First-principles data

Formula & Space group & Theory & net spin moment [μ_B/atom] \\
\hline
indium tin antimonide InSn5Sb6 & P3m1 & r2SCAN+rVV10 & 0.00 \\
ordered Hg0.5Zn0.5Se & Pna2_1 & HSE06+D3 & 0.00 \\